1. F-terminated amorphous HfO2 (6.7 F nm⁻²), reaction HfCl4 → HfCl4* (between the inhibitors) at a full inhibitor layer of aniline (bound by aniline → aniline*; 3.3 per nm²), less one molecule per cell,, 1.19 nm² supercell, gas pressure 10 Pa: transition-state theory on rev-vdW-DF2//r2SCAN+rVV10 (remark: not checked against measurements; a lower path may exist; from a constrained structure, not a true saddle; one patch of a glass that a learned potential made; the slab has a lower form; the top may be a constrained point on the way into the layer; with estimated vibrations) decadic logarithm of the rate coefficient in s⁻¹ for reaction out of the adsorbed state at 250 °C 7.8
2. clean TiN(100) surface, reaction HfCl4 → HfCl3* + Cl* at a full inhibitor layer of aniline (bound by aniline → C6H6N* + ½ H2; 4.5 per nm²), less one molecule per cell,, 1.78 nm² supercell, gas pressure 10 Pa: transition-state theory on r2SCAN+rVV10 (remark: not checked against measurements; from a constrained structure, not a true saddle; the top may be a constrained point on the way into the layer; with estimated vibrations) log10 k_r (reverse reaction, k_r in s⁻¹) at 250 °C -11.8, log10 of the reaction probability per impingement at T = 250 °C -3.3
3. clean Ru(0001) surface, bis(ethylcyclopentadienyl)ruthenium adsorbed on a full inhibitor layer of FC6H4NH2 (bound by FC6H4NH2 → C6H5NF* + ½ H2; 2.5 per nm²), less one molecule per cell,, 1.57 nm² supercell, gas pressure 10 Pa: transition-state theory on optB88-vdW//r2SCAN+rVV10 (remark: not checked against measurements; with estimated vibrations) log10 of the equilibrium fractional coverage by the intact molecule at 250 °C, ignoring reactions -3.9
4. OH-terminated amorphous SiO2 (4.1 OH nm⁻²), reaction C4H11O2Si* + H2O → C4H12O3Si + H* at a full inhibitor layer of butyltrihydroxysilane (bound by Si(nBu)(OH)3 + H* → SiC4H11O2* + H2O; 2.8 per nm²), 1.45 nm² supercell, gas pressure 10 Pa: transition-state theory on r2SCAN+rVV10 (remark: this method missed its lab check on layers' densities and losses; one patch of a glass that a learned potential made; the slab has a lower form) Arrhenius activation energy of the surface reaction starting from the adsorbed state at 250 °C 1.64 eV, log10 A (s⁻¹), reaction from the adsorbed state, 250 °C 11.4, decadic logarithm of the rate coefficient in s⁻¹ for reaction out of the adsorbed state at 250 °C -4.4, log10 k_r (reverse reaction, k_r in s⁻¹) at 250 °C 1.5, Arrhenius desorption energy E_des of the gaseous product, T = 250 °C 1.18 eV, log10 of the product desorption prefactor in s⁻¹ (250 °C) 19.9
5. bare W(110), reaction WOCl4 → WOCl3* + Cl* at a full inhibitor layer of (dimethylamino)trimethylsilane (bound by SiMe3(NMe2) → SiC5H14N* + ½ H2; 2.0 per nm²), 1.48 nm² cell, gas at 10 Pa: transition-state theory on rev-vdW-DF2//r2SCAN+rVV10 (remark: not checked against measurements; from a constrained structure, not a true saddle; may include the layer's own decomposition; other bonds change too; with estimated vibrations) log10 of the net rate per site in s⁻¹ at 250 °C, ignoring competing reactions 4.1, log10 of the net rate per site in s⁻¹ at 400 °C, ignoring competing reactions 4.0, log10 of the net rate per site in s⁻¹ at 550 °C, ignoring competing reactions 4.0